{"formula": "NbW6Mo5", "sg": "Immm", "xc": "DFT-r2SCAN", "lattice parameter a [Å]": 4.478, "lattice constant b [Å]": 6.341, "lattice constant c [Å]": 13.47, "mass per unit volume [g/cm³]": 14.55, "nearest-neighbor distance averaged over all atoms [Å]": 2.730, "minimum distance between any two atoms [Å]": 2.721}